First-principles data

Formula	Symmetry	Case	Method	Adsorption energy of CH3 on an anion [eV]
inverse spinel NiFe₂O₄ (110)	Imma, #74	on: anion	r2SCAN+U	-0.58
Sc₇V₉O₂₄ (113̄)	P1, #1	on: anion	r2SCAN+U	1.01
Sr₄Cu₂O₇ (100)	P2₁/c, #14	on: anion	r2SCAN	-0.02